DFT results

When an O atom (bonded to 2 In and 1 Zn; to 2 In, 1 Ga and 1 Zn without the defect; 3.68 Å from the defect) at interstitial H (charge -1; as H on metal; nearest metals Zn at 1.7 Å, Ga at 1.8 Å, Ga at 3.0 Å, Zn at 3.3 Å and Ga at 3.3 Å) in a-InGaZnO4 (cooling rate 3 K/ps) is calculated with LAK on r²SCAN geometries (remark: such values missed their lab check; a learned potential made the glass; usually not the lowest form at this charge; includes a lasting rearrangement of the glass), the ¹⁷O quadrupolar coupling constant C_Q is 3.77 MHz.
When the reaction Ru(C5H5)* + H2 → RuH(C5H5)* + H* (with that H on an atom that held the fragment) on amorphous SiO2 with 4.1 OH per nm², carrying the product of O-H* + RuCp2 → O-Ru(C5H5)* + CpH (1.45 nm² of surface per supercell) is calculated with r²SCAN+rVV10 (remark: not checked against measurements; one patch of a glass that a learned potential made; the precursor's own reaction is doubtful; the slab has a lower form), the Ea from the adsorbed state is 0.90 eV, the transition-state energy relative to the separated reactants is 0.51 eV and the reaction energy with the products still adsorbed, referenced to the separated reactants is 0.40 eV.